| formula | system | functional | remark | result |
|---|---|---|---|---|
| β-Si3N4(0001) with 6.0 NH2 and 6.0 NH per nm² | band of the C-H stretch of CH bonded to two C and Ru (the higher in wavenumber of 2 such; 2 modes per cell) at the reacting site after the step Ru(chd)(CO)3 → Ru(chd)(CO)2* + CO (chd = 1,3-cyclohexadiene), 1.5 nm² cell | PBEsol | not checked against measurements; the product may have lower forms | IR band intensity per simulation cell (electric field along the surface normal) 13 km/mol |
| α-cristobalite SiO2(101) with 4.9 single silanols per nm² | band of the O-H stretch of weakly hydrogen-bonded OH bonded to Si (the lower in wavenumber of 2 such; one mode per cell) at the reacting site before the step O-H* + Ru(EtCp)(dmpd) → O-Ru(dmpd)* + EtCpH (dmpd = 2,4-dimethylpentadienyl), 1.6 nm² cell | r2SCAN+rVV10 | not checked against measurements | IR band intensity per simulation cell (electric field along the surface normal) 18 km/mol |
| a-InGaZnO4 (6.9 OH/nm²) | band of the bend of OH bonded to Ga (the lower in wavenumber of 2 such; one mode per cell) at the reacting site before the step O-H* + SiMe3(NMe2) → O-SiMe3* + HNMe2, lateral cell size 1.2 nm² | r2SCAN+rVV10 | not checked against measurements; one small patch, and a learned potential made the glass | IR band intensity per simulation cell (electric field along the surface normal) 25 km/mol |
| a-Al2O3 (7.2 OH/nm²) | band of the Hf-Cl stretch of Cl bonded to Hf (one mode per cell) at the reacting site after the step O-H* + HfCl4 → O-HfCl3* + HCl, lateral cell size 1.1 nm² | PBEsol | not checked against measurements; one small patch, and a learned potential made the glass; other bonds also changed, which the equation doesn't show; the product may have lower forms; less sure, as it couples to atoms that were held | IR band intensity per simulation cell (electric field along the surface normal) 15 km/mol |
| hydroxyl-terminated monoclinic HfO2(-111) with 2.3 terminal and 2.3 bridged OH per nm² | band of the bend of CH bonded to two C and Ru (mixed with the C-C stretch of CH bonded to two C and Ru; the highest in wavenumber of 6 such; 2 modes per cell) at the reacting site after the step O-H* + RuCp2 → O-Ru(C5H5)* + CpH, lateral cell size 1.3 nm² | r2SCAN+rVV10 | not checked against measurements; the product may have lower forms | IR band intensity per simulation cell (electric field along the surface normal) 0.2 km/mol |
| Si(110) with adsorbed H covering the rest of the surface | band of the umbrella of CH3 bonded to Ga (2 modes per cell) at the reacting site after the step Ga(CH3)3(g) → Ga(CH3)2* + CH3* (at two bonded surface atoms (bare Si and bare Si)), lateral cell size 1.3 nm² | PBEsol | not checked against measurements; the product may have lower forms; rough, from few k-points | in-plane IR intensity per cell (x + y) 9.0 km/mol |
| hydroxylated hexagonal La2O3(0001) surface with 10.0 OH/nm² | band of the O-H stretch of OH bonded to three La (one mode per cell) at the reacting site after the step O-H* + O-HfCl3* → (O)2HfCl2* + HCl (earlier: HfCl4 binds at O-H and loses Cl as HCl), lateral cell size 1.2 nm² | rev-vdW-DF2 | not checked against measurements; one of several forms of this termination; the product may have lower forms | IR band intensity per simulation cell (electric field along the surface normal) 14 km/mol |
| bare (010) facet of β-phase Ga2O3 | band of the umbrella of CH3 bonded to Si (3 modes per cell) at the reacting site after the step SiMe3(NMe2) → SiMe3* + NMe2*, lateral cell size 1.4 nm² | PBEsol | not checked against measurements; the product may have lower forms | IR band intensity per simulation cell (electric field along the surface normal) 16 km/mol |
| hydroxylated (001) surface of monoclinic ZrO2 with 7.5 bridging OH groups per nm² | band of the symmetric Si-C stretch of CH3 bonded to Si (one mode per cell) at the reacting site after the step O-H* + SiMe3(NMe2) → O-SiMe3* + HNMe2, lateral cell size 1.1 nm² | PBEsol | not checked against measurements; the product may have lower forms | IR band intensity per simulation cell (electric field along the surface normal) 0.4 km/mol |
| Si0.5Ge0.5(100), with OH on each dimer's Si and H on its Ge, on alternate sides of the row | band of the Mo-Cl stretch of Cl bonded to Mo (mixed with the skeletal bend at Mo bonded to Cl and three O; one mode per cell) at the reacting site after the step O-H* + MoO2Cl2 → O-MoO2Cl* + HCl, 1.2 nm² cell | rev-vdW-DF2 | not checked against measurements; one random arrangement of the alloy; the product may have lower forms | IR band intensity per simulation cell (electric field along the surface normal) 34 km/mol |
| clean Ru(0001) | band of the rock of CH3 bonded to C (mixed with the wag of CH2 bonded to C and Zn; the 2nd highest in wavenumber of 4 such; one mode per cell) at the reacting site before the step ZnEt* → Zn* + Et* (earlier: ZnEt2 dissociates at its bond to Et), lateral cell size 1.0 nm² | rev-vdW-DF2 | not checked against measurements | IR band intensity per simulation cell (electric field along the surface normal) 44 km/mol |
| clean Rh(111) | band of the bend of CH bonded to two C and Rh (the 2nd highest in wavenumber of 6 such; one mode per cell) at the reacting site before the step C5H5* + H* → CpH (earlier: CpH dissociates at a bond to H), lateral cell size 1.0 nm² | r2SCAN+rVV10 | not checked against measurements | IR band intensity per simulation cell (electric field along the surface normal) 0.0 km/mol |